First-principles data

Cs2MgZn2Te4 (Ibam), Cu replacing Zn (CuZn) by the study of a defect (r2SCAN, against HSE06's band edges, with one trapped carrier's self-interaction removed) → defect's formation energy in mid-gap, under the growth that favours it 0.06 eV
B3AsP2 (Cc), interstitial H atom (H_i) by the study of a defect (r2SCAN, against HSE06's band edges) → defect's formation energy in mid-gap, under the growth that favours it 3.08 eV
CuMg2AlTe4 (Pc), Ni replacing Cu (NiCu) by the study of a defect (r2SCAN+rVV10, against HSE06's band edges) → defect's formation energy in mid-gap, under the growth that favours it 0.84 eV
La2Pt2O7 (Fd-3m), Ca replacing La (CaLa) by the study of a defect (r2SCAN, against HSE06's band edges) → defect's formation energy in mid-gap, under the growth that favours it -0.11 eV
KMg2BiTe (Pnma), interstitial H atom (H_i) by the study of a defect (r2SCAN, against HSE06's band edges) → defect's formation energy in mid-gap, under the growth that favours it 1.22 eV
La3CuSiS7 (P63), P replacing S (PS) by the study of a defect (r2SCAN, against HSE06's band edges) → defect's formation energy in mid-gap, under the growth that favours it 1.24 eV, peak energy of the acceptor's emission 1.25 eV, defect's classical barrier to capture 0.70 eV
Rb3Li2CuMg2ZnTeS5 (Imm2), P replacing S (PS) by the study of a defect (r2SCAN+rVV10, against HSE06's band edges, with one trapped carrier's self-interaction removed) → defect's formation energy in mid-gap, under the growth that favours it 1.27 eV
Be5CN2 (P63mc), interstitial H by the study of a defect (r2SCAN, against HSE06's band edges) → defect's formation energy in mid-gap, under the growth that favours it 2.26 eV
GeS2 (germanium disulfide) (Ibam), P replacing S (PS) by the study of a defect (r2SCAN+rVV10, against HSE06's band edges) → defect's formation energy in mid-gap, under the growth that favours it 1.40 eV
Ga5Al4SbAs6P2 (Imm2), interstitial H atom (H_i) by the study of a defect (r2SCAN, against HSE06's band edges) → defect's formation energy in mid-gap, under the growth that favours it 1.28 eV
zinc-blende beryllium oxide, interstitial Na atom (Na_i) by the study of a defect (r2SCAN, against HSE06's band edges) → defect's formation energy in mid-gap, under the growth that favours it 7.02 eV, mid-gap cost of interstitial Na from its element 7.02 eV
Cd3Sn2TeI4Br4 (P-3m1), interstitial H atom (H_i) by the study of a defect (r2SCAN+rVV10, against HSE06's band edges) → defect's formation energy in mid-gap, under the growth that favours it 1.23 eV